Calculated properties

monoclinic HfO2 [No. 14], F–F complex (F_{i}–F_{i}), charge -2, atom: Hf with 7 O at 2.05 to 2.30 Å and 1 F at 2.14 Å, 2.1 Å from the defect; PBEsol ΔSCF on r²SCAN geometries (remark: such values missed their lab check, which had only other elements; the frozen core may make Hf's shifts 10 to 20% too large); Hf 4f BE shift vs. pristine crystal -0.38 eV
a-HfO2/1L-WS2 heterostructure, Hf atom (bonded to 6 O at 1.96 to 2.17 Å; 5.2 Å into the amorphous HfO2 from the interface) in a stack; HSE06 ΔSCF on HSE06+D3(BJ) geometries (remark: atoms' shifts narrowly missed their lab check; one small model of the interface; the frozen core made Hf's shifts 21% too large in test molecules); Hf 4f binding energy shift relative to the average inside the amorphous HfO2 -0.32 eV
HfO2 film on the Si(001) substrate, Hf atom (bonded to 6 O at 1.98 to 2.17 Å; 2.2 Å into the amorphous HfO2 from the interface) in a stack; HSE06 ΔSCF (remark: atoms' shifts narrowly missed their lab check; one small model of the interface; the frozen core made Hf's shifts 21% too large in test molecules); Hf 4f binding energy shift relative to the average inside the amorphous HfO2 -0.13 eV
amorphous HfO2 on amorphous Al2O3, Hf atom (bonded to 5 O at 2.02 to 2.46 Å and 1 Hf at 3.43 Å; 1.7 Å from the defect's centre; 4.4 Å into the amorphous HfO2 from the interface) at an O vacancy (charge 0; 3.1 Å into the amorphous HfO2 from the interface) in a stack; r²SCAN ΔSCF on HSE06 geometries (remark: atoms' shifts narrowly missed their lab check; one small model of the interface; the frozen core made Hf's shifts 21% too large in test molecules); Hf 4f BE shift (reference: mean peak position inside the amorphous HfO2, defect absent) -0.50 eV
monoclinic HfO2(001) film on an amorphous SiO2 substrate, Hf atom (bonded to 6 O at 2.02 to 2.32 Å and 1 Hf at 3.73 Å; 2.1 Å from the defect's centre; 1.4 Å into the monoclinic HfO2 from the interface) at an O vacancy (charge 0; 1.8 Å into the monoclinic HfO2 from the interface) in a stack; PBEsol ΔSCF on HSE06 geometries (remark: atoms' shifts narrowly missed their lab check; one small model of the interface; the frozen core made Hf's shifts 21% too large in test molecules); Hf 4f BE shift vs. the mean BE inside defect-free m-HfO2 -0.26 eV; initial-state component of the Hf 4f CLS vs. the mean line in the interior of pristine m-HfO2 0.14 eV; final-state term of ΔE_B(Hf 4f) relative to the mean E_B inside defect-free monoclinic HfO2 -0.40 eV
Al-incorporated HfO2/SiO2 on Si(001), Hf atom (bonded to 6 O at 1.99 to 2.23 Å; 0.4 Å into the amorphous SiO2 from the SiO2/HfO2 interface nearest the channel's lower face) in a stack; PBEsol ΔSCF on HSE06 geometries (remark: atoms' shifts narrowly missed their lab check; one small model of the interface; a final state kept from drawing electrons into an empty level; the frozen core made Hf's shifts 21% too large in test molecules; includes this model's interface dipole); Hf 4f binding energy shift relative to the average inside the amorphous HfO2 0.14 eV; initial-state ΔBE(Hf 4f) vs. mean line in the a-HfO2 interior -0.08 eV; screening contribution to the Hf 4f binding energy shift relative to the average in the amorphous HfO2 interior 0.22 eV
ordered Hf0.5Zr0.5O2 [No. 7], O–O complex (O_{i}–O_{i}), polar orthorhombic phase, Hf and Zr in alternate (001) planes, charge +2, on the O site with 2 Hf at 2.04 to 2.13 Å and 1 Zr at 2.17 Å and the O site with 2 Zr at 2.04 to 2.16 Å and 1 Hf at 2.13 Å, atom: Hf with 8 O at 2.01 to 2.69 Å, 2.1 Å from the defect; HSE06 ΔSCF on r²SCAN geometries (remark: such values missed their lab check, which had only other elements; the frozen core may make Hf's shifts 10 to 20% too large); Hf 4f BE shift vs. pristine crystal 0.38 eV
m-HfO2(010) with TiN(001) top and bottom electrodes and 7.5 additional O atoms per nm², Hf atom (bonded to 5 O at 1.99 to 2.13 Å; 2.1 Å from the defect's centre; 3.1 Å into the monoclinic HfO2(010) from the electrode's outer plane) at an O vacancy (1.6 Å into the monoclinic HfO2(010) from the electrode's outer plane) in a stack; r²SCAN ΔSCF (remark: atoms' shifts narrowly missed their lab check; one small model of the interface; a lower structure may be missing; a final state screened by an electron from the metal, up to 1 eV under the poorly screened one; the frozen core made Hf's shifts 21% too large in test molecules); Hf 4f BE shift vs. the same atom without the defect 0.27 eV
o-phase Hf0.5Zr0.5O2(100) on an amorphous SiO2 layer, Hf atom (bonded to 6 O at 2.05 to 2.28 Å and 1 Si at 2.99 Å; 2.0 Å from the defect's centre; 1.4 Å into the orthorhombic Hf0.5Zr0.5O2 from the interface) at an O vacancy (charge 0; 0.3 Å into the orthorhombic Hf0.5Zr0.5O2 from the interface) in a stack; PBEsol ΔSCF on HSE06 geometries (remark: atoms' shifts narrowly missed their lab check; one small model of the interface; the alloy is an ordered stand-in; the frozen core made Hf's shifts 21% too large in test molecules); core-level Hf 4f binding-energy shift (relative to the mean line inside the orthorhombic Hf0.5Zr0.5O2 without the defect) 0.03 eV; initial-state part of the Hf 4f shift (relative to the mean line inside the orthorhombic Hf0.5Zr0.5O2 without the defect) 0.11 eV; final-state term of ΔE_B(Hf 4f) relative to the mean E_B inside defect-free orthorhombic Hf0.5Zr0.5O2 -0.08 eV
InGaZnO4 [No. 10], vacancy–Hf complex (V_{In}–Hf_{In}), Ga and Zn ordered in rows, charge -2, on the In site with 6 O at 2.15 to 2.21 Å and the In site with 6 O at 2.17 to 2.23 Å, atom: Hf with 6 O at 1.97 to 2.25 Å, part of the defect; HSE06 ΔSCF on r²SCAN geometries (remark: such values missed their lab check, which had only other elements; the frozen core may make Hf's shifts 10 to 20% too large); Hf 4f BE shift referenced to the hafnium-on-gallium defect with charge +1 -0.94 eV
HfO2 on (0001)-oriented GaN, Hf atom (bonded to 8 O at 2.09 to 2.74 Å; 3.0 Å into the amorphous HfO2 from the interface at the N face (000-1) of GaN) in a stack; r²SCAN ΔSCF on HSE06 geometries (remark: atoms' shifts narrowly missed their lab check; one small model of the interface; the frozen core made Hf's shifts 21% too large in test molecules); Hf 4f binding energy shift relative to the average inside the amorphous HfO2 0.63 eV
a-HfO2/1L-MoS2 heterostructure, Hf atom (bonded to 6 O at 1.99 to 2.27 Å; 2.6 Å from the defect's centre; 5.1 Å into the amorphous HfO2 from the interface) at interstitial H (charge +1; 5.9 Å into the amorphous HfO2 from the interface) in a stack; r²SCAN ΔSCF on HSE06+D3(BJ) geometries (remark: atoms' shifts narrowly missed their lab check; one small model of the interface; the frozen core made Hf's shifts 21% too large in test molecules); Hf 4f BE shift (reference: mean peak position inside the amorphous HfO2, defect absent) 0.21 eV
a-HfO2/1L-WSe2 heterostructure, Hf atom (bonded to 7 O at 2.07 to 2.36 Å; 6.6 Å into the amorphous HfO2 from the interface) in a stack; HSE06 ΔSCF on HSE06+D3(BJ) geometries (remark: atoms' shifts narrowly missed their lab check; one small model of the interface; the frozen core made Hf's shifts 21% too large in test molecules); Hf 4f binding energy shift relative to the average inside the amorphous HfO2 0.23 eV
HfO2 on the Ga-terminated (001) face of GaAs, Hf atom (bonded to 7 O at 2.05 to 2.38 Å and 1 H at 2.43 Å; 2.3 Å into the amorphous HfO2 from the interface) in a stack; r²SCAN ΔSCF on HSE06 geometries (remark: atoms' shifts narrowly missed their lab check; one small model of the interface; the frozen core made Hf's shifts 21% too large in test molecules); Hf 4f binding energy shift relative to the average inside the amorphous HfO2 -0.12 eV
W(110)/a-HfO2/W(110), Hf atom (bonded to 5 O at 2.05 to 2.20 Å and 1 W at 2.83 Å; 2.6 Å into the amorphous HfO2 from the electrode's outer plane) in a stack; r²SCAN ΔSCF (remark: atoms' shifts narrowly missed their lab check; one small model of the interface; the stack has a lower, rebuilt form; a final state screened by an electron from the metal, up to 1 eV under the poorly screened one; the shift's zero is unsure by a few tenths of an eV; the frozen core made Hf's shifts 21% too large in test molecules); E_B − ⟨E_B⟩ for Hf 4f (average taken in amorphous HfO2, 3–5.5 Å from the metal) -1.00 eV